Crystal	System	Theory	Remark	Result
unpassivated Ru(0001) surface	reaction NH2* → NH* + H* (ligand's decomposition on a metal; following NH3 → NH2* + H), 1.01 nm² surface cell	RPBE//r2SCAN+rVV10	-	activation barrier 0.78 eV; reverse barrier 1.28 eV
reaction SiI4* → SiI3* + I* on Si-terminated ZrSi2(021) (axes c < a < b)	-	RPBE//rev-vdW-DF2	not checked against measurements	reaction energy (each species adsorbed separately) -1.14 eV